{"compound": "Ca2Co2Rh3B4", "space_group": "Fmmm", "method": "r2SCAN meta-GGA", "width of hyperbolic range [eV]": 0.00, "mean interband ε2 from 800 to 2500 nm": 27}